Formula & Symmetry & Case & Method & Remark & Result \\
\hline
Ru2Si & Pnma & interstitial C & RPBE + defect scattering theory & not checked against measurements & orientationally averaged specific residual resistivity (dilute limit) 22.7 μΩ cm per at.% \\
decomposition of adsorbed SiClI to adsorbed SiI and adsorbed Cl on the silicon-terminated (10-11) face of hexagonal MoSi$_2$ & - & - & optB88-vdW//rev-vdW-DF2 & the same calculation in rev-vdW-DF2 missed its lab check; the surface itself rearranges & forward barrier E$_a$,fwd, referenced to the adsorbed reactant 0.38 eV \\
substitutional P on the S site of freestanding single-layer Janus MoSSe (2H phase) & - & - & rev-vdW-DF2 & such values missed their lab check & (0/+1) thermodynamic transition level above the valence band edge -0.27 eV; donor ionization energy (0/+1) 1.88 eV; ε(+1/0) − E$_{vac}$ -6.13 eV; acceptor ionization energy (-1/0) 0.64 eV; (-1/0) thermodynamic transition level below the conduction band edge 0.98 eV; ε(0/-1) − E$_{vac}$ -5.22 eV \\
amorphous InGaZnO4 (cooled at 3 K/ps) & - & O atom (bonded to 1 In, 1 Ga and 1 Zn at 1.83 to 2.15 Å), defect-free, quenched sample 7 & HSE06 on r2SCAN geometries & such values missed their lab check; a learned potential made the glass & ¹⁷O NMR quadrupolar coupling parameter C_Q 4.41 MHz \\
dissociative electron attachment to gas-phase CFClBr yielding CFCl⁻ + Br & - & - & CCSD(T)//ωB97X-D3(BJ) & not checked against measurements & thermochemical onset at 0 K 0.77 eV \\
*BHCl$_2$ → *BCl$_2$ + *H over Cu(111) & - & - & rev-vdW-DF2 & not checked against measurements & reaction energy with each species adsorbed separately 0.28 eV \\
two-atom system of uncharged Kr and Pt in free space & - & lowest electronic state found, the interaction energy over the bare nuclei's repulsion & scalar-relativistic r2SCAN & not checked against measurements; lacks spin-orbit coupling, which matters here & ratio of the interatomic potential to the unscreened nuclear Coulomb repulsion at 1.1 Å 0.00390; ratio of the interatomic potential to the unscreened nuclear Coulomb repulsion at 1.2 Å 0.00269; ratio of the interatomic potential to the unscreened nuclear Coulomb repulsion at 1.3 Å 0.00185; ratio of the interatomic potential to the unscreened nuclear Coulomb repulsion at 1.4 Å 0.00126; ratio of the interatomic potential to the unscreened nuclear Coulomb repulsion at 1.5 Å 0.000844; ratio of the interatomic potential to the unscreened nuclear Coulomb repulsion at 1.6 Å 0.000552 \\
N,N'-dimethylacetamidinate on NiSi(111) with mixed Ni–Si termination & - & 1.54 nm² cell, Me-amd: N,N'-dimethylacetamidinate & r2SCAN+rVV10//rev-vdW-DF2 & not checked against measurements; a forced packing, past saturation & ΔE$_f$ per adsorbate at θ = 4.5 nm⁻² (ref. CH$_4$(g), NH$_3$(g), H$_2$(g)) 4.28 eV \\
MoOCl4 adsorbed on amorphous SiO2 with 4.1 Si-CH3 per nm² & - & coverage 0.69 per nm², intact & r2SCAN+rVV10 & one small patch, and a learned potential made the glass & adsorption-induced deformation energy of the surface 0.01 eV; E$_{def}$(adsorbate) 0.01 eV; ΔE$_{int}$ of the deformed adsorbate and slab -0.56 eV; non-local van der Waals contribution to the adsorption energy -0.39 eV; ΔZPVE upon adsorption 0.01 eV; highest harmonic vibrational frequency of the adsorbate 1045 cm^-1 \\
adsorbed AlI on Al/Co-terminated CoAl(110) & - & - & optB88-vdW//rev-vdW-DF2 & the same calculation in rev-vdW-DF2 missed its lab check & adsorbate binding energy (negative = attractive) -3.01 eV; reaction energy of formation from solid aluminum, gaseous HI and gaseous H$_2$ -2.69 eV \\
heterophase boundary joining fcc Cu(111) to C11b-structured MoSi$_2$(110) & - & listed from the bottom up, matched at 3:1 surface cells, strained by up to 1.7%, close-packed rows parallel & PBEsol & the same calculation in r2SCAN missed its lab check; an idealized interface & work of adhesion between the lower Cu and the upper MoSi$_2$ 3.14 J/m² \\
Cl-terminated Si$_{0.5}$Ge$_{0.5}$(100)-(2×1) (one Cl per dimer atom) after adsorption of 19.6 O atoms/nm² & - & removal of one surface atom as SiCl(g), 1.23 nm² cell & rev-vdW-DF2//r2SCAN+rVV10 & not checked against measurements; a rebuilt layer, which a real surface needn't reach; an upper bound; one random arrangement of the alloy & E$_{removal}$ (easiest site found, any ligands from the surface) 12.24 eV \\
clean AlN(10-10) & - & Cl atom (in ClH2Si; bonded to Si, and to Al of the surface) of reacted SiH2Cl2 (split into ClH2Si (on Al and N) and Cl (on Al)), coverage 1.08 per nm² & r2SCAN ΔSCF on r2SCAN+rVV10 geometries & not checked against measurements; other products may be lower & Cl 2p3/2 binding energy shift relative to Cl bonded to Si in gas-phase SiH$_2$Cl$_2$ -1.43 eV; initial-state contribution to the Cl 2p3/2 core-level shift relative to Cl bonded to Si in gas-phase SiH$_2$Cl$_2$ 0.20 eV; final-state term of ΔBE(Cl 2p3/2) vs. gas-phase SiH$_2$Cl$_2$ (reference Cl bonded to Si) -1.63 eV \\
rutile cell of 8 TiO$_2$ formula units with 1 Ti replaced with Al and 1 H inserted interstitially & - & lowest arrangement found, (101) film clamped to the lattice of IrO2, space group P1, the ideal rutile cell's axes & LDA & not checked against measurements; for one orientation of the dopants & lattice parameter a 4.661 Å; b-axis lattice constant 4.366 Å; unit-cell dimension c 2.919 Å; volume per formula unit 29.70 Å^3; max. cell-angle deviation from 90° 0.6 ° \\
otherwise Br-covered Si(001)-2×1 & - & reaction SiHCl3(g) → SiHCl2* + Cl* (dissociative adsorption) at the two atoms of one dimer (bare Si and bare Si), 2.36 nm² cell & transition-state theory on r2SCAN+rVV10 & this method missed its lab check on barriers & log10(k/s⁻¹) from the adsorbed state at 800 °C 10.6; log10(k/s⁻¹) from the adsorbed state at 1000 °C 10.8 \\
gas-phase reaction SiHMe3 → SiHMe2 + Me & - & - & r2SCAN-D4//PBE0-D3(BJ) & - & bond strength as the dissociation enthalpy at T = 298 K 352.7 kJ/mol \\
two-atom system of uncharged O and Sr in free space & - & lowest electronic state found, relative to the separate atoms & scalar-relativistic LDA & not checked against measurements & pair interaction energy at an interatomic distance of 1.6 Å -4.269 eV \\
wurtzite AlN with Hf on 2.08% of the cation sites and C on 2.08% of the anion sites & - & stress-free, one quasi-random Al47HfCN47 cell & r2SCAN+rVV10 & - & mean net Bader charge of Al 2.50 e; mean net Bader charge of Hf 2.36 e; mean net Bader charge of N -2.48 e; mean net Bader charge of C -3.04 e \\
two-atom system of uncharged In and I in free space & - & lowest electronic state found, head-on collision, by centre-of-mass energy & scalar-relativistic CCSD(T) & not checked against measurements & distance of closest approach at 1 eV 2.055 Å; distance of closest approach at 3 eV 1.970 Å; distance of closest approach at 10 eV 1.788 Å; distance of closest approach at 30 eV 1.546 Å; distance of closest approach at 100 eV 1.252 Å; distance of closest approach at 300 eV 1.002 Å \\
a-SiO$_2$ on a-InGaZnO$_4$ & - & Si atom (bonded to 4 O at 1.60 to 1.63 Å; 5.0 Å into the amorphous SiO2 from the interface) in a stack & HSE06 ΔSCF & atoms' shifts narrowly missed their lab check; one small model of the interface; the frozen core made Si's shifts 12% too large in test molecules & Si 2p CLS vs. mean BE inside a-SiO$_2$ -0.03 eV \\
CF$_2$C(O)CC(CF$_3$)O(a) → CC(CF$_3$)O(a) + CF$_2$CO(a) on the rhodium (211) surface & - & - & rev-vdW-DF2 & this method missed its lab check & forward barrier E$_a$,fwd, referenced to the adsorbed reactant 0.94 eV \\
aqueous reaction HF + H11N5Si3 (SMILES N[Si]1(N)N[SiH2]N[SiH2]N1) → SiF(NH2)2(NHSiH2NHSiH2NH2) & - & undissociated molecules at 1 mol/L in pure water, no explicit solvent & LC-ωPBE-D3(BJ)/SMD//B3LYP-D4 & checked against only a few measurements; the continuum hydrates HF too weakly & ΔG$_{rxn}$ at 25 °C -65.8 kJ/mol \\
211 MAX phase Nb$_2$AlC & - & r2SCAN structure & HSE06 + Boltzmann transport with a constant mean free path & the same calculation in r2SCAN missed its lab check; so anisotropic that a polycrystal's value can lie far from the mean & 295 K Hall concentration (unsigned, from the mean Hall coefficient) 2.26 ×10²² cm⁻³; Hall mobility at 295 K normalized to a 1 nm mean free path 2.06 cm2/V·s \\
Zr_Al at the Σ3 (112)[1-10] STGB in CsCl-type NiAl & - & substituting on the most compressed Al site, one solute atom per 0.80 nm² & r²SCAN & not checked against measurements & solute segregation energy, referenced to a substitutional site in bulk NiAl (negative values favour segregation) -0.06 eV \\